First-principles data

Calculations on rutile-phase TiO2 with 1 substitutional Sn on the Ti sublattice per 8-formula-unit supercell ((001) film at -2% biaxial strain, space group Immm, the ideal rutile cell's axes a ≤ b, single domain at 0 K and fixed strain) with DFT-LDA (remark: the same calculation in r2SCAN+rVV10 missed its lab check; functionals disagree over twofold along one direction; functionals give different space groups; undoped rutile TiO2 comes out much too soft) yield a minimum principal static relative permittivity of 138, an intermediate principal static relative permittivity of 157 and an ε_static (largest eigenvalue) of 275.

With DFT-LDA, we obtain for an anatase cell of 8 TiO2 units in which indium replaces 2 of the titanium atoms and 1 oxygen atom is missing (most stable configuration found, cell and ions fully relaxed, P1 symmetry, ideal anatase axes (a ≤ b), single-domain response at fixed strain, T = 0 K) (remark: the same calculation in r2SCAN+rVV10 missed its lab check; the anatase cell is probably only metastable; the anatase cell is partly reconstructed) a minimum principal static relative permittivity of 14.2, an intermediate principal static relative permittivity of 18.0 and an ε_static (largest eigenvalue) of 25.0.